First-principles data

Formula; Case; Theory; Remark; Areal density of contacts from the film's O to the electrode's Ta [per nm²]; Shortest length of contacts from the film's O to the electrode's Ta [Å]; Mean length of contacts from the film's O to the electrode's Ta [Å]; Areal density of contacts from the film's Zr to the electrode's Ta [per nm²]; Shortest length of contacts from the film's Zr to the electrode's Ta [Å]; Mean length of contacts from the film's Zr to the electrode's Ta [Å]
a shorted capacitor of polar (Pca21) Hf0.5Zr0.5O2 (001) between Ta-ended TaN(111) electrodes; 8 cation planes thick, ordered alloy, rock-salt TaN strained to fit the film, abrupt single-domain model, polarization counted from cubic fluorite, with 1/2 O added for each outermost cation at its top interface, polarized toward the top interface, at the interface that the polarization points toward; r²SCAN+rVV10; "not checked against measurements; an electrode reconstructed"; 13.9; 1.95; 2.07; 15.1; 2.98; 3.41